| Formula | Symmetry | Case | Method | Remark | Result |
|---|---|---|---|---|---|
| zinc-blende Ge0.5Si0.5 | - | phosphorus at the germanium position (PGe) | r²SCAN | - | number of unpaired spins in charge state +1 0.0; number of unpaired spins in charge state 0 1; P local moment for q = 0 (PAW sphere) 0.05 μB |
| zinc-blende GaAs | F-43m | P on Ga's site, charge +1, spin 1/2, about C3v symmetry, nucleus: As with 4 Ga at 2.45 to 2.47 Å, 4.0 Å from the atom with the most spin, mean of 3 alike | HSE | rough, as it's sensitive to the k-mesh; the isotropic part lacks core polarization; in a test radical the isotropic part was over 25% off the all-electron value | smallest-magnitude principal value of the ⁷⁵As hyperfine tensor 10.7 MHz; intermediate-magnitude principal value of the ⁷⁵As hyperfine tensor 11.2 MHz; ⁷⁵As principal hyperfine coupling constant of largest magnitude 18.5 MHz |
| Si(100)-(2×1), with one Cl on each dimer atom | - | Al atom (in C4H10Al; bonded to 2 C, and to Cl of the surface) of reacted AlEt3 (split into C4H10AlCl (with Cl from the slab, with no bond to the surface) and C2H5 (on Si)), coverage 0.85 per nm² | PBEsol ΔSCF on r2SCAN+rVV10 geometries | its lab check passed, but had no case like this; its calibration, in a metal, may not carry over; other products may be lower | Al 2p3/2 binding energy (referenced to the vacuum level of the adsorbate-free surface, calibrated to one measured line) 78.65 eV |
| bond-breaking step that turns adsorbed CH3CH2CH2 into adsorbed CH3CHCH2 plus hydrogen adatom on Al/Sc-terminated Al3Sc(111) | - | - | harmonic transition-state theory on optB88-vdW//rev-vdW-DF2 | the same calculation in rev-vdW-DF2 missed its lab check on barriers | log10 kf(200 °C) in s⁻¹ 7.1; log10 kf(300 °C) in s⁻¹ 8.3; log10 kf(400 °C) in s⁻¹ 9.1; log10 of the reverse rate constant in s⁻¹ at 300 °C, per site at unit coverages 7.9 |
| HI(ads) on the mixed Ni–Si termination of NiSi(010) (unit cell edges b < a < c) | - | - | r2SCAN+rVV10//rev-vdW-DF2 | the same calculation in rev-vdW-DF2 missed its lab check on binding energies | ΔG_ads (harmonic approximation, 200 °C, 10 Pa) 0.59 eV; ΔG_ads (harmonic approximation, 300 °C, 10 Pa) 0.80 eV; ΔG_ads (harmonic approximation, 400 °C, 10 Pa) 1.01 eV |
| gas-phase dissociative ionization e⁻ + Hdmap → (CH3)2NCH2CHCH3 + OH⁺ + 2 e⁻ | - | parent molecule: 1-dimethylamino-2-propanol | CCSD(T)//ωB97X-D3(BJ) | - | minimum energy thermochemically required for the reaction at 0 K 17.06 eV |
| a free-standing (100) film of 8 cation layers cut from tetragonal (P42/nmc) HfO2 | - | indexed on a 3.6 × 3.6 × 5.2 Å cell, bare | HSE06 on r2SCAN+rVV10 geometries | not checked against measurements; the film left that phase as it relaxed, and what it became depends on the search; the k-mesh can miss a band edge | mean IE of the two faces 6.65 eV; χ (mean of both faces) 1.33 eV; calculated electronic band gap (counting any surface states) 5.31 eV |
| 4H-SiC(0001), with one H on each top Si atom | - | Cl atom (in Cl3Hf; bonded to Hf; Cl-Hf 2.29 Å; one of 2 alike) of the adsorbed product of the step Si-H* + HfCl4 → Si-HfCl3* + HCl, coverage 1.02 per nm² | PBEsol ΔSCF on r2SCAN+rVV10 geometries | its lab check passed, but had no case like this; the product may have lower forms | Cl 2p3/2 binding energy (referenced to the vacuum level of the adsorbate-free surface, calibrated to one measured line) 204.58 eV |
| zinc oxide | - | arsenic at the oxygen position (AsO), chemical potentials referenced to the elemental phases | r2SCAN with HSE06 band edges | not checked against measurements | defect formation energy E^f for a mid-gap Fermi level 5.40 eV; q minimizing the formation energy E_f(q) at EF = Eg/2 above the VBM 1 e |
| pre-reactive complex of HCl and Si(O)(OSiH3)2 leading to SiCl(OH)(OSiH3)2 in the gas phase | - | singlet; second reactant: a molecular model of a silanone, which is an Si=O; surface modeled: silica | PW6B95-D3(BJ)//ωB97X-D3(BJ) | not checked against measurements | enthalpy change from the free reactants at 298 K -39.1 kJ mol⁻¹ |
| amorphous oxide with a metal composition of In:Ga:Zn = 3:1:1 | - | O atom (neighbours Zn at 1.89 Å (which has 3 O), Zn at 1.97 Å (4 O), Zn at 2.04 Å (4 O), Zn at 2.12 Å (4 O); 3.14 Å from the defect) at an O vacancy (charge +2; the missing O was bonded to 1 In and 3 Zn; nearest metals Zn at 2.2 Å, Zn at 2.6 Å, In at 2.7 Å, Zn at 2.7 Å and Zn at 3.3 Å), spectral broadening 1 eV, measured ZnO peak used as the energy calibration standard | r2SCAN with half a core hole | not checked against measurements; a learned potential made the glass | O K-edge XANES peak cross-section (only peak) 1.46 Mb |
| the reaction RuF5* + Al* → RuF4* + AlF* on Ru(0001) | - | - | rev-vdW-DF2 | this method missed its lab check; further bonds break past the saddle | activation barrier with respect to the separately adsorbed reactants 0.09 eV |
| amorphous InGaZnO4 quenched at 3 K/ps | - | O atom (neighbours Ga at 1.98 Å (which has 5 O), In at 2.16 Å (4 O), In at 2.22 Å (6 O), In at 2.32 Å (6 O)), quenched configuration 2, free of defects, after an energy-lowering rearrangement, broadening width 1 eV, measured ZnO peak used as the energy calibration standard | LAK with a full core hole on r2SCAN geometries | not checked against measurements; a learned potential made the glass | absolute height of the 1st of 3 peaks in the oxygen K-edge absorption spectrum 0.88 Mb; O K-edge XAS peak cross-section (peak 2 of 3) 0.88 Mb; photoabsorption cross-section σ at the 3rd of 3 O K-edge peaks 0.99 Mb |
| gas-phase proton-transfer reaction InCl3 + HI → InCl2I + HCl | - | - | CCSD(T)//ωB97X-D3(BJ) | the same calculation in ωB97M-V missed its lab check on activation energies; its basis overbinds saddles with such heavy atoms, so the barrier is probably too low | activation enthalpy at 298 K relative to the separated reactants on the singlet surface -19.6 kJ mol⁻¹ |
| diffusion of Cl in bulk bcc W | - | - | r²SCAN | this method missed its lab check | Em of the Cl–vacancy complex on W sites 2.94 eV; migration barrier of the Cl interstitial or interstitialcy 0.11 eV |
| gas-phase dissociative electron attachment e⁻ + SbH2(OiPr) → SbH2⁻ + OiPr | - | - | B2GP-PLYP-D3(BJ)//ωB97X-D3(BJ) | not checked against measurements | minimum energy thermochemically required for the reaction at 0 K 1.57 eV |
| gas-phase dissociation Ni(dmamp)2⁻ → Ni(dmamp) + dmamp⁻ | - | dmamp: 1-dimethylamino-2-methyl-2-propoxo | ωB97M-V//ωB97X-D3(BJ) | not checked against measurements | fragmentation energy at 0 K 2.81 eV |
| wet-etch step in which aqueous HF and H3O⁺ together break the Ge-O bond of the SiGe oxide model Ge(OH)3-OSi(OH)3 | - | 3 additional explicit water molecules, 1 M preassociated etchant, associative pathway | ωB97M-V/SMD//B3LYP-D4 | this method missed its lab check | Gibbs free energy change from the separated reactants to the product complex at 25 °C 18.3 kJ mol⁻¹ |
| amorphous In-Ga-Zn oxide (In:Ga:Zn = 1:1:4) | - | O atom (bonded to 2 In and 2 Zn; 3.45 Å from the defect) at interstitial H (charge +1; as a hydroxyl; nearest metals Ga at 2.4 Å, Zn at 2.6 Å, In at 2.6 Å, Ga at 3.1 Å and Ga at 3.5 Å) | r²SCAN | such values missed their lab check; a learned potential made the glass | ¹⁷O NMR quadrupolar coupling parameter C_Q 2.78 MHz; quadrupolar asymmetry 0.56 |
| β-Si3N4 | P63/m | B on Si's site next to C on N's site, charge -1, spin 1/2, on the N site with 3 Si at a mean 1.73 Å, about Cs symmetry, nucleus: N with 3 Si at 1.72 to 1.74 Å, 2.92 Å from the atom with the most spin, mean of 2 alike | r2SCAN on HSE06 geometries | - | e²Qq/h (¹⁴N) -2.27 MHz; spin density integrated over the atom's Voronoi cell 0.012 electrons |
| uncovered (111) face of copper | - | O atom (bonded to Mo) of intact adsorbed MoOCl4, surface coverage 1.14 nm⁻² | r2SCAN on r2SCAN+rVV10 geometries | at best metastable, as a reacted form is lower | Q_Bader of O (ground state) -0.72 e |
| free-standing (100) slab of cubic (Fm-3m) ZrO2 with 5 cation layers | - | symmetry-restricted, without adsorbates | r2SCAN on r2SCAN+rVV10 geometries | not checked against measurements | polymorph energy of the bulk from which the slab was cut, measured from the monoclinic (P21/c) bulk 167.6 meV per cation |
| amorphous oxide with a metal composition of In:Ga:Zn = 1:3:6 | - | Zn atom (with a share of the trapped electrons; neighbours O at 1.99, 2.00 and 2.00 Å; nearest metal In at 2.59 Å; 4.65 Å from the defect) at interstitial H (charge -1; as a hydroxyl; nearest metals Zn at 2.4 Å, Zn at 2.7 Å, In at 2.7 Å, In at 2.7 Å and In at 2.8 Å) | r2SCAN ΔSCF | not checked against measurements; a learned potential made the glass; metals trap two of the electrons, and in HSE06 such forms are almost never as stable as charge +1; includes a lasting rearrangement of the glass; without the cell's charged background, about 0.2 eV higher per unit of positive charge | Zn 2p core-level binding energy shift relative to the Zn average in the defect-free film 0.09 eV |
| α-cristobalite SiO2(101) with 4.9 NH2 per nm² | - | reaction N-H* + Zr(NMe2)4 → N-Zr(NMe2)3* + HNMe2 (first ligand exchange), 1.63 nm² cell | transition-state theory on ωB97M-V//r2SCAN+rVV10 | r2SCAN+rVV10 missed its lab check on barriers; the products lie above the transition state; the surface is metastable, as it has a lower form | log10 k_ads→TS (k in s⁻¹) at 100 °C 6.8; log10 k_ads→TS (k in s⁻¹) at 200 °C 8.1; log10 k_ads→TS (k in s⁻¹) at 300 °C 9.0; log10 k_ads→TS (k in s⁻¹) at 400 °C 9.6 |